Computed values

Compound, System, Functional, Remark, Frequency of resonant phonon scattering [THz]
beta-CSi, "Ca_Si, net charge: -1, unpaired electrons: 1", PBEsol (partly with r²SCAN force constants) + T-matrix, "not checked against measurements; the defect's scattering is probably a little low; a weak resonance can come from the cell's size; leaves out scattering by the defect's spin or reorientation; from a small supercell, whose images affect the defect strongly; sensitive to a small gap between the defect's levels", 2.6